Computed values

compound & symmetry & system & functional & result \\
\hline
tetragonal Ir$_2$RhNi & I-4m2 & - & r²SCAN & DOS near E$_F$ (about ±0.2 eV) 1.169 states/eV per atom; average Fermi velocity 3.712 10⁵ m/s \\
NiAs-type ScTe & P6$_3$/mmc & +2% uniaxial strain along [1-100] & HISS & DOS near E$_F$ (about ±0.2 eV) 0.440 states/eV per atom; E(ε) − E(0) 2.141 meV atom⁻¹; uniaxial normal stress (compression negative) 1.384 GPa \\